{"formula": "near-interface Ge dangling-bond defect backed by one Ge and two Si at SiO2 on relaxed Si0.75Ge0.25(001)", "case": "1.4 Å into the Si0.75Ge0.25 from interface 1, total charge +1, reaction: Ge-H + H in a bond of the channel → bare Ge + H2", "xc": "HISS", "remark": "one path at one site in one model; the same calculation in HSE06 missed its lab check", "reverse barrier [eV]": 0.90}
{"formula": "the product complex of the gas-phase protolysis SiH2I2 + CH3C(O)OH → SiH2IOC(CH3)(O) + HI", "case": "singlet", "xc": "ωB97X-D3(BJ)", "S − ΣS(free reactants) at 298 K, 1 bar [J/(mol K)]": -132.8, "q_Hirshfeld (first reactant fragment) [e]": 0.10}
{"formula": "amorphous Ga2O3", "case": "Ga atom (with a share of the trapped electrons; neighbours O at 1.90, 1.92 and 1.93 Å; nearest metal Ga at 2.42 Å; 1.56 Å from the defect) at an O vacancy with one H 2.1 Å away (charge -1; as H on metal; the missing O was bonded to 3 Ga; the metals nearest to the vacant site are Ga at 1.4 Å, Ga at 1.6 Å, Ga at 2.2 Å, Ga at 3.2 Å and Ga at 3.6 Å)", "xc": "LAK ΔSCF on r2SCAN geometries", "remark": "not checked against measurements; a learned potential made the glass; metals trap two of the electrons; without the cell's charged background, about 0.2 eV higher per unit of positive charge", "Ga 2p core-level binding energy shift relative to the Ga average in the defect-free film [eV]": -0.51}
{"formula": "α-cristobalite SiO2(101) with 4.9 single silanols per nm²", "case": "band of the Si-O stretch of OH bonded to Hf and Si (one mode per cell) at the reacting site after the step O-HfCl3* + MeNH2 → O-HfCl2(NHMe)* + HCl (earlier: HfCl4 binds at O-H and loses Cl as HCl), 1.6 nm² cell", "xc": "PBEsol", "remark": "such values missed their lab check in r2SCAN+rVV10; another conformer than in r2SCAN+rVV10; the product may have lower forms", "harmonic frequency [cm^-1]": 814}
{"formula": "hydrogen-passivated (2×1) reconstruction of the germanium (001) surface, outside the reaction site", "case": "reaction H2O(g) → OH* + H* (dissociative adsorption; OH goes to the Sn atom and H to the Ge atom) at the two atoms of one dimer (bare Ge and bare Sn), 2.56 nm² surface cell", "xc": "rev-vdW-DF2//r2SCAN+rVV10", "remark": "r2SCAN+rVV10 missed its lab check on barriers", "activation energy from the adsorbed state [eV]": 1.06, "apparent barrier referenced to separated reactants [eV]": 0.57, "reverse barrier [eV]": 1.21}
{"formula": "zircon-type HfSiO4", "case": "hydrogen–fluorine complex (H(i)–F(O)), charge +1, spin 1/2, about C1 symmetry, nucleus: Si with 3 O at 1.60 to 1.61 Å and 1 F at 1.70 Å, 1.98 Å from the atom with the most spin", "xc": "HSE06", "remark": "this charge is never the stable one; the isotropic part lacks core polarization", "²⁹Si HFC A_xx (principal value of smallest magnitude) [MHz]": 16.1, "intermediate-magnitude principal value of the ²⁹Si hyperfine tensor [MHz]": 26.4, "largest-magnitude principal value of the ²⁹Si hyperfine tensor [MHz]": 27.0}
{"formula": "gaseous Fe(CO)4(N2)", "case": "name: tetracarbonyl(dinitrogen)iron", "xc": "PBE0-D3(BJ)//ωB97X-D3(BJ)", "remark": "not checked against measurements", "anion vertical detachment energy (anion consists of loosely bound fragments) [eV]": 2.85}
{"formula": "aluminum arsenide (AlAs)", "sg": "F-43m, No. 216", "case": "Al PKA, one 10.9 eV recoil event along [-1 1 0.2] in a 144-atom cell at 0 K, 4-fold coordinated by As, launched 43° from the vector to a bonded neighbour, initial line of flight passing 0.6 Å from the Al atom 4.0 Å ahead", "xc": "r2SCAN molecular dynamics", "ΔE_pot at 407.23 fs (relative to the pristine crystal) [eV]": 7.51}
{"formula": "WF6 adsorbed on bare Re(0001)", "case": "coverage 0.95 per nm², intact", "xc": "r2SCAN+rVV10", "remark": "this method missed its lab check; partly dissociated, with a bond stretched by over 18%; at best metastable, as a reacted form is lower in r2SCAN+rVV10", "E_ads (negative for stable adsorption) [eV]": -1.26}
{"formula": "amorphous multicomponent oxide with In, Ga and Zn cations in a mole ratio of 2:1:3", "case": "Zn atom (bonded to 4 O; 2.77 Å from the defect) at an O vacancy holding one H (charge +1; as H on metal; the missing O was bonded to 3 In and 1 Zn; nearest metals In at 2.0 Å, In at 2.1 Å, Zn at 2.5 Å, In at 2.6 Å and Zn at 3.2 Å)", "xc": "LAK on r2SCAN geometries", "remark": "such values missed their lab check; a learned potential made the glass; the sign means little, as η is near 1", "zinc-67 quadrupolar coupling C_Q [MHz]": 20.8}
{"formula": "the reaction CH4* → CH3* + H* on Al/Co-terminated CoAl(110) precovered with 7.7 CH3 per nm²", "case": "0.91 nm² cell", "xc": "harmonic transition-state theory on optB88-vdW//rev-vdW-DF2", "remark": "the same calculation in rev-vdW-DF2 missed its lab check on clean surfaces' barriers; the program warned about an electronic state; the barrier may be too high, as the path starts above the reactants' lowest state", "log10 of the reverse rate constant in s⁻¹ at 300 °C, per site at unit coverages": 8.3}
{"formula": "a-ZrO2/a-SiO2 stack", "case": "O atom (bonded to 3 Zr at 1.96 to 2.18 Å; 3.3 Å from the defect's centre; 1.5 Å into the amorphous ZrO2 from the interface) at an O vacancy (charge +1; spin moment 1 μB; 2.8 Å into the amorphous ZrO2 from the interface) in a stack", "xc": "HSE06", "remark": "one small model of the interface; includes a wider rearrangement of the stack; atoms move off their sites", "IAO-derived net atomic charge q(O) in the ground state [e]": -0.78}
{"formula": "baddeleyite-type HfO2", "case": "selenium at the oxygen position (SeO), CN = 3 O site, neutral, Se relaxes off the ideal substitutional position", "xc": "r²SCAN", "smallest eigenvalue of the on-site force-constant matrix of Se [eV/Å²]": 8.5, "intermediate principal value of the onsite force-constant tensor Φ_ii of the selenium atom [eV/Å²]": 12.7, "on-site spring constant k_max of selenium in the direction of greatest stiffness [eV/Å²]": 33.1}
{"formula": "M-phase (P21/c) ZrO2 (-111) film with 6 layers of metal ions and vacuum on both sides", "case": "unpassivated, 44 Å² surface cell containing 2 Dy_Zr and 1 oxygen vacancy, dopants mid-slab", "xc": "r2SCAN+rVV10", "remark": "not checked against measurements; the k-mesh can miss a band edge; 4f levels left out", "ionization energy of the surface with the higher vacuum level [eV]": 6.86, "ionisation energy I measured to the lower of the slab's two vacuum levels [eV]": 6.47, "higher-vacuum-level-side electron affinity [eV]": 3.31, "depth of the conduction band minimum below the lower of the two surface vacuum levels [eV]": 2.92, "computed VBM–CBM gap (counting any surface states) [eV]": 3.55}
{"formula": "amorphous multicomponent oxide with In, Ga and Zn cations in a mole ratio of 2:1:1", "case": "O atom (bonded to 2 In and 1 Zn; 3.06 Å from the defect) at an O vacancy with one H 3.4 Å away (charge -1; as H on metal; the missing O was bonded to 3 In and 1 Zn; the metals nearest to the vacant site are Ga at 1.6 Å, In at 1.7 Å, In at 2.4 Å, Zn at 3.0 Å and In at 3.6 Å)", "xc": "r²SCAN", "remark": "not checked against measurements; a learned potential made the glass; metals trap two of the electrons, and in HSE06 such forms are almost never as stable as charge +1; without the cell's charged background, about 0.2 eV higher per unit of positive charge; with the core hole its sign may differ", "initial-state O 1s core-level binding energy shift relative to the O average in the defect-free film [eV]": -0.91, "initial-state contribution to the O 1s binding energy shift, referenced to the same atom with no defect present [eV]": -0.57}
{"formula": "rutile GeO2", "sg": "P42/mnm", "case": "N on O's site next to N on O's site, charge +2, C1 symmetry, local vibrational mode: the only one found about its light atoms, mainly a stretch of N-N", "xc": "r²SCAN", "kinetic energy distribution (KED) fraction for one of the two N atoms in the defect": 0.53, "fraction of the mode's kinetic energy on the other of the two defect N atoms": 0.47, "angle of the mode eigenvector to the crystallographic c axis at one of the defect's two nitrogen atoms [°]": 72}